DFT results

formula	system	functional	remark	-1/-3 trap level above the GaAs valence band edge [eV]
V_As defect in the vicinity of the interface between Al₂O₃ and the Ga-terminated (001) surface of GaAs	1.7 Å into the GaAs from interface 1, the upper cation-terminated (001) face of GaAs against Al₂O₃, site bonded to 4 Ga	DFT-r2SCAN	one site in one model; the defect moves or rebonds away from this site; includes a wider rearrangement of the stack; not converged with the cell's size; the same calculation in HSE06 missed its lab check	0.77